Relaxed structures from a DFT study of an O vacancy holding one H in amorphous In-Hf-Zn oxide (In:Hf:Zn = 3:1:2)

They can include metastable forms and reference structures, such as a clean host or a free molecule. Learned potentials proposed many of the starting structures, and made any amorphous part.

A periodic cell (HHf10In30O84Zn20, charge +1), relaxed in HSE06:
145
Lattice="12.2939 0 0 0 12.2939 0 0 0 12.2939" pbc="T T T"
O 7.14 2.344 0.046
In 11.697 1.621 0.142
O 10.082 3.064 0.088
O 8 5.053 0.114
Zn 2.177 8.296 0.229
O 3.978 9.275 0.219
O 4.938 4.333 0.294
O 11.346 6.889 0.649
In 5.188 2.144 0.698
O 1.945 4.57 0.724
In 3.53 11.413 0.718
O 7.164 9.348 0.95
Zn 11.573 10.779 1.045
O 3.168 1.321 1.055
O 5.522 12.08 1.108
In 5.515 8.018 1.399
In 8.096 3.489 1.574
Zn 2.111 2.799 1.749
Zn 9.094 0.235 1.792
O 11.085 0.277 1.772
O 3.859 6.577 1.79
O 0.148 2.601 1.921
O 1.367 7.856 1.955
O 9.786 4.919 2.153
In 5.065 4.937 2.385
In 1.974 5.79 2.457
O 6.682 6.516 2.533
Hf 11.469 7.626 2.532
O 2.839 10.735 2.51
O 8.879 1.935 2.585
O 6.066 3.104 2.579
O 11.633 9.634 2.611
O 9.482 7.918 2.681
Zn 11.421 4.135 2.832
Zn 8.185 9.361 2.82
O 7.977 11.339 2.948
Zn 6.1 11.794 2.935
O 3.019 4.001 3.086
Zn 8.611 6.189 3.083
In 2.826 8.665 3.256
Hf 11.994 1.141 3.414
O 0.065 5.793 3.406
O 4.885 8.656 3.409
O 1.946 1.38 3.818
O 0.467 11.701 4.028
Hf 2.511 11.778 4.213
O 8.15 4.133 4.301
O 11.524 2.927 4.405
O 2.444 6.861 4.372
O 4.83 11.798 4.393
O 10.44 0.546 4.524
In 9.237 2.308 4.539
O 5.15 5.233 4.479
In 6.25 7.155 4.519
O 7.159 9.112 4.615
Hf 11.787 10.032 4.643
O 11.862 7.987 4.671
O 1.768 9.729 4.721
Zn 8.832 11.722 4.72
In 2.857 2.986 4.861
In 6.264 3.515 4.898
Zn 5.416 9.984 5.075
O 8.335 6.75 5.161
O 9.839 10.13 5.161
O 7.829 0.945 5.544
O 4.741 2.256 5.544
Hf 0.711 6.53 5.497
Zn 3.778 6.123 5.632
O 2.298 4.883 6.063
In 8.622 8.703 6.082
In 5.765 0.493 6.203
In 8.783 5.049 6.215
O 2.429 11.717 6.238
O 4.007 9.337 6.338
O 5.378 6.943 6.444
O 1.591 2.43 6.493
In 11.704 2.955 6.502
O 9.596 3.119 6.463
O 11.808 5.28 6.532
O 12.281 10.209 6.717
Hf 2.114 9.683 6.771
O 6.284 10.869 6.828
O 6.932 4.195 6.881
O 1.426 7.723 6.982
O 11.037 1.173 7.538
O 9.886 8.022 7.534
In 8.869 1.346 7.63
In 2.424 0.899 7.686
In 5.337 8.565 7.722
Zn 11.691 11.737 7.784
Hf 2.151 4.021 7.904
O 6.752 1.008 8.019
In 5.309 5.025 7.98
O 7.404 8.846 7.951
Zn 11.416 8.962 8.036
O 9.334 5.436 8.249
O 4.271 0.199 8.267
O 0.151 3.473 8.443
O 3.387 2.652 8.603
In 11.412 5.474 8.644
O 8.92 11.695 8.579
Hf 7.02 11.062 8.748
Zn 7.871 4.117 8.792
O 2.196 9.887 8.842
O 0.975 0.257 9.003
In 8.493 7.317 8.988
H 4.035 6.623 9.133
O 3.898 7.587 9.142
O 1.631 5.423 9.194
O 8.883 2.605 9.289
O 6.833 6.043 9.306
O 11.986 7.499 9.265
Hf 5.279 1.696 9.397
Zn 11.926 1.814 9.408
In 1.779 7.615 9.432
O 11.487 10.485 9.395
O 5.333 9.791 9.479
Zn 3.864 11.019 9.461
O 6.093 3.56 9.635
O 6.239 12.274 10.275
Hf 0.98 10.975 10.412
O 7.925 10.122 10.531
In 9.827 11.24 10.525
O 10.715 0.906 10.655
O 11.423 5.182 10.724
Zn 4.817 8.482 10.821
O 9.327 7.373 10.905
O 2.876 11.668 11.03
O 4.367 1.828 11.098
O 0.915 2.506 11.13
In 8.802 1.916 11.185
In 1.063 4.706 11.186
In 6.374 5.114 11.191
In 11.345 8.062 11.219
O 0.962 9.067 11.177
O 2.25 6.713 11.342
Zn 2.523 1.478 11.384
O 5.453 6.976 11.796
Zn 8.537 8.79 11.965
O 10.38 9.78 12.043
In 6.886 11.274 12.031
O 0.406 11.819 12.094
Zn 3.674 5.788 12.223
O 8.707 12.256 12.179
In 10.04 5.274 12.278

A periodic cell (HHf10In30O84Zn20, charge +1), relaxed in r2SCAN:
145
Lattice="12.2939 0 0 0 12.2939 0 0 0 12.2939" pbc="T T T"
O 8.824 0.1 0.024
In 11.669 1.634 0.127
O 9.904 3.05 0.132
Zn 2.364 8.223 0.158
O 4.115 9.194 0.286
In 5.099 2.151 0.373
O 4.914 4.301 0.407
O 1.945 4.486 0.664
O 11.296 6.697 0.72
In 7.321 11.07 0.668
In 3.712 11.341 0.746
O 3.168 1.302 0.854
O 8.175 5.197 0.852
Zn 11.751 10.755 1.078
O 5.636 12.212 1.1
O 7.309 9.001 1.157
In 8.168 3.187 1.533
In 5.521 7.822 1.467
Zn 2.134 2.75 1.67
O 11.251 0.298 1.762
O 3.872 6.451 1.78
O 1.347 7.827 1.827
O 0.116 2.644 1.895
Zn 9.373 0.271 1.991
In 1.929 5.74 2.328
O 5.766 2.72 2.36
Hf 11.489 7.563 2.534
O 2.845 10.732 2.496
In 4.985 4.691 2.623
O 11.626 9.605 2.635
O 8.003 1.463 2.716
Zn 8.509 5.907 2.684
O 6.572 6.344 2.737
O 8.364 11.033 2.668
O 9.498 7.576 2.765
Zn 5.993 0.874 2.977
O 9.528 4.084 3.038
Zn 11.451 4.078 2.997
Zn 8.321 9.104 2.998
O 2.925 3.972 3.067
In 2.767 8.625 3.174
Hf 12.096 1.247 3.446
O 0.023 5.771 3.358
O 4.818 8.551 3.42
O 1.988 1.323 3.637
O 2.376 6.799 4.24
O 0.374 11.757 4.174
Hf 2.461 11.773 4.19
O 10.27 0.945 4.262
O 4.99 11.946 4.301
In 8.804 2.436 4.475
O 12.205 2.983 4.519
Zn 8.889 11.715 4.509
O 7.104 9.144 4.601
Zn 5.361 10.028 4.602
O 5.003 5.203 4.7
In 6.273 7.06 4.708
O 11.847 7.939 4.685
O 1.753 9.734 4.662
Hf 11.804 9.969 4.676
O 7.528 4.03 4.758
In 2.581 3.02 4.851
O 9.861 10.177 5.169
O 4.457 2.197 5.372
Hf 0.724 6.48 5.457
O 8.242 6.988 5.537
Zn 3.637 6.278 5.644
O 7.856 0.586 5.671
In 5.848 3.676 5.914
In 5.66 0.516 6.143
O 2.322 4.877 6.128
In 8.768 5.137 6.176
O 4.144 9.671 6.235
O 2.422 11.764 6.197
In 8.433 9.021 6.262
O 9.529 3.127 6.411
O 11.755 5.252 6.424
In 11.657 2.969 6.516
O 1.569 2.38 6.623
O 5.138 7.072 6.582
Hf 2.182 9.705 6.724
O 0.018 10.192 6.737
O 1.603 7.742 6.756
O 6.465 2.104 7.267
O 6.913 4.888 7.349
O 6.932 10.202 7.349
O 11.022 1.174 7.533
In 8.844 1.274 7.533
In 2.711 0.948 7.619
Zn 11.884 11.815 7.745
In 5.271 8.886 7.805
O 4.609 0.311 8.044
Hf 2.104 3.971 7.971
O 9.468 8.7 8.018
O 9.56 5.562 8.117
O 3.823 2.941 8.165
Zn 11.321 9.122 8.151
O 0.134 3.473 8.487
In 5.52 5.989 8.507
In 11.628 5.607 8.568
O 1.523 5.714 8.685
Zn 8.108 4.249 8.823
O 2.141 9.761 8.756
O 8.966 11.846 8.81
O 6.738 7.631 8.944
O 1.211 0.314 8.956
Hf 5.613 2.248 9.14
O 4.094 7.509 9.112
O 8.078 2.401 9.188
In 8.694 7.158 9.223
O 12.026 7.658 9.223
In 1.977 7.643 9.321
Hf 7.256 10.92 9.256
Zn 12.089 1.769 9.416
O 11.613 10.663 9.406
O 5.729 4.25 9.722
O 5.345 10.016 9.696
O 6.473 0.345 9.858
Zn 4.561 11.824 9.9
H 2.601 3.89 10.024
Hf 1.193 10.922 10.329
O 8.297 5.252 10.437
O 10.661 1.077 10.582
O 4.358 1.717 10.67
O 11.597 5.222 10.657
In 10.074 11.299 10.718
Zn 5.015 8.401 10.75
In 1.242 4.58 11.035
O 8.02 10.179 10.961
In 8.713 1.83 11.056
O 0.855 2.361 11.128
O 9.575 7.412 11.071
O 3.011 11.643 11.06
Zn 2.514 1.419 11.249
O 2.299 6.636 11.245
O 1.106 9.08 11.224
In 11.6 7.973 11.321
In 6.6 4.984 11.612
O 5.58 6.878 11.803
In 9.919 5.285 11.904
O 0.312 11.771 11.92
O 7.062 2.721 12.013
O 10.529 9.737 12.14
Zn 3.734 5.728 12.17
Zn 8.75 8.705 12.176

A periodic cell (HHf10In30O84Zn20, charge +1), relaxed in HSE06:
145
Lattice="12.2939 0 0 0 12.2939 0 0 0 12.2939" pbc="T T T"
O 8.806 0.109 0.021
In 11.681 1.626 0.124
O 9.935 3.059 0.103
Zn 2.362 8.222 0.159
O 4.114 9.193 0.289
In 5.109 2.158 0.389
O 4.943 4.303 0.406
O 1.951 4.5 0.674
O 11.3 6.734 0.692
In 7.321 11.077 0.674
In 3.715 11.339 0.748
O 8.21 5.207 0.835
O 3.172 1.3 0.865
Zn 11.735 10.768 1.072
O 5.632 12.19 1.096
O 7.303 9.013 1.15
In 8.264 3.204 1.499
In 5.518 7.824 1.472
O 11.233 0.31 1.748
Zn 2.141 2.755 1.684
O 3.888 6.433 1.785
O 1.37 7.828 1.841
O 0.119 2.634 1.897
Zn 9.35 0.29 2.006
In 1.948 5.751 2.336
O 5.648 2.685 2.386
Hf 11.499 7.567 2.522
O 2.852 10.748 2.502
In 4.983 4.68 2.62
O 11.635 9.602 2.631
O 7.988 1.525 2.701
Zn 8.513 5.927 2.666
O 6.574 6.349 2.734
O 8.334 11.056 2.676
O 9.511 7.589 2.756
Zn 5.973 0.869 2.973
O 9.538 4.092 3.028
Zn 11.462 4.083 3.001
Zn 8.314 9.115 2.992
O 2.91 3.985 3.084
In 2.766 8.64 3.185
O 0.038 5.776 3.342
Hf 12.081 1.248 3.44
O 4.808 8.565 3.405
O 1.966 1.332 3.669
O 10.235 0.927 4.217
O 2.384 6.812 4.243
O 0.358 11.753 4.164
Hf 2.431 11.772 4.193
O 5.014 11.947 4.338
In 8.816 2.445 4.467
O 12.13 2.96 4.525
Zn 8.871 11.715 4.532
O 7.103 9.115 4.605
Zn 5.361 10.016 4.619
O 5.028 5.2 4.688
In 6.298 7.042 4.706
O 11.852 7.935 4.671
O 1.749 9.741 4.664
Hf 11.799 9.96 4.675
O 7.554 4.032 4.77
In 2.612 3.02 4.857
O 9.852 10.165 5.158
O 4.469 2.229 5.39
Hf 0.734 6.48 5.453
O 8.254 6.965 5.537
Zn 3.655 6.271 5.626
O 7.852 0.598 5.706
In 5.877 3.688 5.903
In 5.648 0.556 6.15
O 2.339 4.874 6.122
In 8.773 5.128 6.197
O 2.412 11.759 6.197
In 8.447 8.992 6.251
O 4.136 9.655 6.258
O 9.534 3.123 6.405
O 11.779 5.253 6.439
In 11.65 2.97 6.525
O 1.568 2.39 6.604
O 5.162 7.058 6.573
O 1.593 7.749 6.743
Hf 2.175 9.702 6.732
O 0.009 10.19 6.732
O 6.439 2.133 7.277
O 6.921 4.891 7.35
O 6.957 10.147 7.358
O 11.018 1.17 7.524
In 8.857 1.27 7.541
In 2.679 0.948 7.609
In 5.283 8.861 7.798
Zn 11.878 11.809 7.76
O 4.575 0.321 8.024
Hf 2.083 3.978 7.964
O 9.494 8.65 7.983
O 9.572 5.546 8.127
O 3.768 2.915 8.205
Zn 11.335 9.109 8.16
O 0.132 3.465 8.479
In 5.537 5.986 8.507
In 11.637 5.61 8.574
O 1.519 5.726 8.661
Zn 8.091 4.234 8.836
O 2.121 9.735 8.765
O 8.96 11.839 8.814
O 1.206 0.305 8.953
O 6.747 7.611 8.953
Hf 5.568 2.243 9.136
O 4.103 7.489 9.099
O 8.111 2.384 9.19
In 8.7 7.145 9.201
O 12.037 7.65 9.247
Hf 7.246 10.915 9.244
In 1.988 7.627 9.328
Zn 12.093 1.77 9.43
O 11.604 10.657 9.42
O 5.739 4.248 9.711
O 5.346 9.999 9.674
O 6.44 0.337 9.809
Zn 4.547 11.8 9.872
H 2.58 3.925 10.034
Hf 1.187 10.919 10.339
O 8.294 5.255 10.437
O 10.662 1.068 10.594
O 11.6 5.187 10.648
O 4.37 1.731 10.704
Zn 5.019 8.386 10.745
In 10.053 11.311 10.709
O 9.574 7.427 11.043
O 8.001 10.2 10.961
In 8.721 1.836 11.06
O 0.86 2.358 11.137
In 1.234 4.58 11.061
O 3.016 11.636 11.06
O 2.313 6.639 11.24
Zn 2.523 1.412 11.274
In 11.583 8.02 11.315
O 1.093 9.094 11.252
In 6.612 4.984 11.617
O 5.596 6.878 11.816
In 9.928 5.315 11.873
O 0.333 11.783 11.927
O 7.088 2.726 12.047
Zn 8.731 8.715 12.147
O 10.512 9.762 12.123
Zn 3.747 5.725 12.175

A periodic cell (HHf10In30O84Zn20, charge +1), relaxed in r2SCAN:
145
Lattice="12.2939 0 0 0 12.2939 0 0 0 12.2939" pbc="T T T"
In 6.879 11.113 0.026
In 11.7 1.56 0.106
In 10.043 5.246 0.056
O 9.961 2.931 0.24
O 4.827 4.34 0.237
Zn 2.376 8.541 0.284
O 7.998 5.162 0.374
O 4.172 9.45 0.395
In 5.18 2.182 0.511
O 2.006 4.692 0.611
O 11.524 6.729 0.749
In 3.655 11.497 0.83
O 3.166 1.381 0.9
O 7.282 9.264 0.965
Zn 11.785 10.745 0.983
O 5.615 0.017 1.2
In 5.533 7.999 1.356
In 8.042 3.386 1.584
O 11.097 0.254 1.737
Zn 9.177 0.065 1.849
Zn 2.146 2.779 1.771
O 3.889 6.564 1.758
O 0.184 2.614 1.868
O 1.416 7.934 1.925
O 9.753 4.776 2.251
O 5.966 3.014 2.368
In 5.042 4.869 2.382
In 1.981 5.852 2.388
O 6.683 6.501 2.541
Hf 11.554 7.672 2.545
O 9.531 7.918 2.523
O 8.172 1.557 2.622
O 11.708 9.699 2.641
O 2.843 10.809 2.587
Zn 11.453 4.157 2.89
Zn 8.609 6.209 2.879
Zn 8.229 9.321 2.884
Zn 6.451 0.29 3.023
O 7.993 11.234 2.96
O 2.96 4.035 3.062
In 2.83 8.708 3.305
Hf 11.972 1.132 3.364
O 0.098 5.805 3.372
O 4.903 8.623 3.394
O 2.006 1.428 3.738
O 0.466 11.815 4.212
O 10.307 0.469 4.319
O 11.324 2.815 4.303
O 8.007 3.986 4.335
O 2.342 6.878 4.343
Hf 2.53 11.855 4.258
O 4.992 11.979 4.417
In 9.017 2.137 4.495
O 5.103 5.212 4.49
In 6.302 7.128 4.513
O 11.844 7.979 4.686
O 7.174 9.108 4.686
O 1.703 9.769 4.718
Zn 5.443 10.082 4.679
Hf 11.815 10.059 4.674
Zn 8.777 11.561 4.783
In 2.847 3.043 4.881
O 8.42 6.749 5.053
O 9.866 10.052 5.213
In 6.23 3.669 5.346
Zn 3.721 6.236 5.515
Hf 0.593 6.441 5.496
O 7.788 0.72 5.659
O 4.675 2.347 5.692
O 11.345 5.117 5.906
In 9.129 5.076 6.04
O 3.986 9.464 6.046
O 2.319 4.921 6.077
In 8.687 8.593 6.139
O 2.49 11.75 6.267
In 5.684 0.433 6.403
O 1.402 2.443 6.415
In 11.519 2.871 6.412
O 9.411 2.995 6.444
O 5.304 6.99 6.38
O 0.034 10.228 6.745
Hf 2.125 9.706 6.767
O 1.49 7.737 6.904
O 7.025 4.655 7.028
O 6.29 10.864 7.151
In 5.219 8.817 7.541
O 10.943 1.114 7.55
H 0.563 5.775 7.562
In 2.365 0.958 7.651
In 8.71 1.344 7.708
O 9.994 8.219 7.707
Zn 11.679 11.714 7.818
O 6.572 1.707 7.912
Hf 1.782 4.12 7.862
O 7.338 8.586 7.897
O 9.483 5.601 8.125
In 5.67 5.82 8.19
Zn 11.659 8.939 8.168
O 4.274 0.408 8.261
O 3.21 2.857 8.37
O 12.218 3.492 8.396
Zn 8.104 4.326 8.746
In 11.413 5.578 8.737
O 4.209 7.241 8.747
O 2.103 9.689 8.844
O 8.788 11.776 8.757
O 0.98 0.265 8.999
Hf 7.182 10.58 8.961
Hf 5.036 2.296 9.084
In 2.104 7.423 9.183
In 8.69 7.513 9.22
O 8.801 2.711 9.322
Zn 11.845 1.749 9.358
O 12.244 7.488 9.433
O 11.568 10.502 9.449
O 5.42 4.202 9.527
O 1.955 5.228 9.506
O 5.219 9.667 9.489
O 7.27 6.001 9.577
Zn 4.48 11.487 9.808
O 8.326 9.53 10.335
Hf 1.151 10.915 10.389
O 6.375 11.768 10.427
O 10.643 0.898 10.636
Zn 4.671 8.198 10.624
In 9.901 11.147 10.598
O 11.38 4.977 10.749
O 4.451 1.706 10.84
O 0.912 2.363 11.024
O 9.593 7.173 11.125
O 2.995 11.648 11.057
In 8.76 1.83 11.163
In 0.99 4.438 11.2
O 2.857 7.305 11.161
Zn 2.552 1.369 11.281
In 6.439 5.058 11.333
In 11.558 8.027 11.378
O 0.915 9.299 11.569
O 5.601 6.992 11.785
O 7.058 2.668 11.981
O 0.452 11.927 12.019
Zn 3.653 5.835 12.124
Zn 8.741 8.613 12.157
O 10.455 9.734 12.157
O 8.683 12.149 12.19

A periodic cell (HHf10In30O84Zn20, charge +1), relaxed in HSE06:
145
Lattice="12.2939 0 0 0 12.2939 0 0 0 12.2939" pbc="T T T"
In 10.04 5.248 0.049
In 6.891 11.141 0.044
In 11.701 1.551 0.107
O 9.978 2.921 0.229
O 4.851 4.357 0.212
O 8.005 5.111 0.313
Zn 2.369 8.536 0.271
O 4.147 9.451 0.436
In 5.184 2.196 0.501
O 1.999 4.716 0.603
O 11.501 6.742 0.74
In 3.662 11.496 0.847
O 3.187 1.385 0.909
O 7.274 9.279 0.953
Zn 11.766 10.743 0.977
O 5.611 0.008 1.209
In 5.521 8.018 1.362
In 8.041 3.361 1.545
O 11.098 0.253 1.735
Zn 2.147 2.759 1.802
O 3.899 6.55 1.757
Zn 9.174 0.092 1.853
O 0.185 2.6 1.869
O 1.429 7.921 1.926
O 9.732 4.766 2.232
O 5.976 3.047 2.336
In 5.061 4.884 2.37
In 1.994 5.846 2.396
O 6.686 6.52 2.537
Hf 11.559 7.666 2.542
O 8.169 1.575 2.642
O 9.542 7.91 2.552
O 11.717 9.687 2.64
O 2.846 10.825 2.601
Zn 11.433 4.157 2.898
Zn 8.613 6.205 2.901
Zn 8.227 9.319 2.876
Zn 6.449 0.272 3.028
O 8.001 11.236 2.959
O 2.959 4.033 3.072
In 2.819 8.716 3.3
Hf 11.966 1.135 3.365
O 0.103 5.801 3.359
O 4.885 8.618 3.399
O 2 1.43 3.759
O 0.453 11.812 4.214
O 10.295 0.494 4.306
O 11.338 2.816 4.313
O 2.34 6.883 4.335
Hf 2.508 11.851 4.273
O 8.01 3.986 4.378
O 5.01 11.979 4.439
In 9.005 2.143 4.512
O 5.115 5.227 4.474
In 6.305 7.13 4.51
O 11.855 7.971 4.678
O 7.172 9.095 4.682
O 1.709 9.774 4.721
Hf 11.819 10.042 4.672
Zn 5.434 10.073 4.695
Zn 8.792 11.568 4.774
In 2.852 3.042 4.886
O 8.413 6.738 5.073
O 9.872 10.048 5.212
In 6.225 3.698 5.355
Zn 3.721 6.239 5.503
Hf 0.598 6.433 5.489
O 7.808 0.721 5.679
O 4.686 2.366 5.672
O 11.349 5.116 5.903
O 2.314 4.923 6.076
In 9.137 5.074 6.056
In 8.688 8.59 6.125
O 3.983 9.464 6.069
O 2.474 11.747 6.281
In 5.704 0.44 6.405
O 1.413 2.446 6.427
In 11.52 2.87 6.416
O 5.31 6.988 6.373
O 9.422 2.996 6.454
O 0.034 10.215 6.741
Hf 2.119 9.698 6.774
O 1.491 7.727 6.903
O 7.015 4.662 7.033
O 6.285 10.876 7.155
O 10.948 1.112 7.546
In 5.225 8.807 7.537
H 0.553 5.774 7.573
In 2.377 0.961 7.655
In 8.71 1.349 7.714
O 9.984 8.215 7.693
Zn 11.698 11.714 7.814
O 6.565 1.713 7.904
Hf 1.778 4.119 7.858
O 7.339 8.6 7.879
O 9.494 5.592 8.133
In 5.673 5.825 8.184
Zn 11.647 8.933 8.172
O 4.275 0.42 8.269
O 3.22 2.869 8.364
O 12.217 3.49 8.394
Zn 8.093 4.331 8.746
O 4.202 7.226 8.729
In 11.413 5.566 8.758
O 2.086 9.671 8.846
O 8.768 11.794 8.772
O 0.996 0.262 8.995
Hf 7.174 10.578 8.958
Hf 5.038 2.305 9.082
In 2.095 7.412 9.18
In 8.693 7.523 9.201
O 8.771 2.704 9.326
Zn 11.852 1.737 9.354
O 12.238 7.479 9.439
O 11.564 10.508 9.445
O 5.455 4.208 9.523
O 1.937 5.221 9.511
O 5.211 9.659 9.467
O 7.263 6.035 9.56
Zn 4.475 11.485 9.815
O 8.344 9.526 10.301
Hf 1.141 10.91 10.396
O 6.364 11.73 10.445
O 10.648 0.894 10.635
Zn 4.664 8.187 10.602
In 9.896 11.152 10.584
O 4.451 1.719 10.837
O 11.389 4.974 10.764
O 0.914 2.359 11.043
O 9.588 7.176 11.104
O 2.867 7.311 11.143
O 2.99 11.636 11.075
In 8.78 1.827 11.157
In 0.99 4.422 11.203
Zn 2.558 1.359 11.297
In 6.427 5.125 11.319
In 11.543 8.029 11.373
O 0.899 9.294 11.568
O 5.613 7.03 11.794
O 7.08 2.574 12.018
O 0.446 11.926 12.013
Zn 3.635 5.833 12.135
Zn 8.726 8.631 12.122
O 10.449 9.736 12.135
O 8.696 12.142 12.185

A periodic cell (HHf10In30O84Zn20, charge +1), relaxed in r2SCAN:
145
Lattice="12.2939 0 0 0 12.2939 0 0 0 12.2939" pbc="T T T"
In 11.754 1.577 0.084
O 9.99 2.988 0.126
Zn 2.313 8.296 0.178
In 6.992 11.169 0.212
O 5.075 4.373 0.329
O 4.041 9.31 0.259
In 5.184 2.161 0.36
O 2.084 4.518 0.614
O 8.203 5.169 0.636
O 11.465 6.619 0.724
O 3.16 1.344 0.784
In 3.601 11.439 0.759
O 7.282 9.193 0.943
Zn 11.718 10.755 1.033
O 5.53 12.234 1.203
In 5.508 7.975 1.44
In 8.242 3.175 1.482
Zn 2.176 2.755 1.656
O 11.148 0.301 1.762
O 0.176 2.633 1.821
O 3.909 6.475 1.813
Zn 9.239 0.073 1.882
O 1.371 7.847 1.869
In 1.977 5.765 2.348
O 5.685 2.688 2.389
In 5.057 4.703 2.546
Hf 11.524 7.613 2.518
O 9.506 7.688 2.532
O 2.809 10.757 2.523
O 6.636 6.405 2.586
O 11.652 9.643 2.629
O 8.058 1.461 2.667
Zn 8.561 5.976 2.804
Zn 11.475 4.091 2.948
O 9.552 4.23 2.884
Zn 8.329 9.212 2.864
O 8.279 11.09 2.912
Zn 6.064 0.823 2.972
O 2.955 3.979 3.034
In 2.808 8.681 3.194
Hf 12.093 1.218 3.379
O 0.06 5.789 3.358
O 4.878 8.651 3.354
O 2.044 1.297 3.592
O 0.408 11.795 4.213
Hf 2.527 11.775 4.234
O 2.426 6.88 4.257
O 10.366 0.987 4.38
In 8.789 2.375 4.44
O 12.186 2.998 4.418
O 4.948 12.005 4.355
O 5.081 5.192 4.603
In 6.31 7.063 4.579
O 7.162 9.077 4.628
Zn 5.477 10.107 4.566
O 7.518 3.955 4.653
O 11.812 7.945 4.654
O 1.716 9.721 4.676
Hf 11.824 10.013 4.666
Zn 8.9 11.746 4.655
In 2.632 2.96 4.789
O 8.41 6.768 5.114
O 9.91 10.203 5.248
Hf 0.755 6.529 5.416
Zn 3.717 6.222 5.549
O 7.848 0.762 5.667
O 4.38 2.209 5.761
In 5.886 3.632 5.849
O 2.329 4.862 5.913
O 4.05 9.608 6.034
In 8.651 8.706 6.102
In 8.712 5.082 6.212
O 2.442 11.722 6.25
In 5.686 0.414 6.31
O 9.548 3.162 6.32
O 1.434 2.278 6.45
In 11.543 2.597 6.357
O 5.219 7.121 6.428
O 12.17 5.267 6.685
Hf 2.166 9.68 6.736
O 0.061 10.152 6.726
O 1.612 7.668 6.858
O 6.885 4.823 7.239
O 6.398 10.981 7.189
O 10.843 0.99 7.492
In 8.691 1.401 7.618
O 6.453 2.014 7.601
Hf 1.662 4.067 7.643
O 9.931 8.179 7.621
In 5.24 8.946 7.571
In 2.417 0.891 7.672
Zn 11.707 11.667 7.782
O 7.338 8.691 7.895
Zn 11.567 8.923 8.109
O 9.371 5.565 8.225
In 5.156 5.829 8.218
O 4.371 0.431 8.26
O 12.15 3.353 8.334
O 3.045 2.871 8.52
In 11.378 5.488 8.65
O 2.074 9.715 8.779
Hf 4.926 2.333 8.928
Zn 7.849 4.361 8.923
O 8.729 11.984 8.925
O 0.969 0.231 8.978
O 4.112 7.596 8.971
Hf 7.232 10.647 9.026
O 1.628 5.35 9.127
In 8.606 7.471 9.139
O 8.739 2.725 9.247
In 2.024 7.494 9.255
O 12.144 7.458 9.296
Zn 11.919 1.754 9.386
O 11.551 10.476 9.407
O 5.297 9.866 9.506
O 7.042 6.108 9.666
H 5.353 4.378 9.846
Zn 4.61 11.687 9.962
O 6.048 3.712 10.071
O 8.423 9.523 10.286
Hf 1.146 10.869 10.347
O 10.712 0.902 10.636
In 9.971 11.121 10.623
O 6.494 11.816 10.585
O 4.434 1.645 10.713
O 11.528 5.013 10.67
Zn 4.772 8.456 10.699
In 8.763 1.702 11.01
O 0.936 2.457 11.012
O 2.968 11.64 11.008
In 1.202 4.633 11.09
O 9.531 7.094 11.069
Zn 2.515 1.382 11.198
O 2.37 6.723 11.266
In 11.548 7.921 11.301
O 0.991 9.113 11.327
In 6.649 5.361 11.587
O 5.47 7.07 11.836
O 0.41 11.808 12
In 10.124 5.188 12.13
Zn 8.748 8.605 12.095
O 10.512 9.623 12.149
O 7.202 2.378 12.163
Zn 3.758 5.77 12.221
O 8.826 12.104 12.216
